Simulation summary

Compound; Case; Method; Remark; Quadrupole coupling C_Q of ⁶⁷Zn [MHz]
a-InGaZnO₄ (cooling rate 270 K/ps); "Zn atom (bonded to 4 O; 3.20 Å from the defect) at an O vacancy (charge 0; the missing O was bonded to 2 Ga and 1 Zn; nearest metals Zn at 1.6 Å, Ga at 1.8 Å, Ga at 1.8 Å, Zn at 3.2 Å and In at 3.4 Å)"; HSE06 on r2SCAN geometries; "such values missed their lab check; a learned potential made the glass"; 21.3
a-InGaZnO (In:Ga:Zn = 1:1:4); "Zn atom (bonded to 5 O; 3.38 Å from the defect) at interstitial H (charge -1; as H on metal; nearest metals Zn at 1.7 Å, In at 1.8 Å, Zn at 2.6 Å, Ga at 3.2 Å and Zn at 3.2 Å)"; LAK on r2SCAN geometries; "such values missed their lab check; a learned potential made the glass; usually not the lowest form at this charge"; 16.3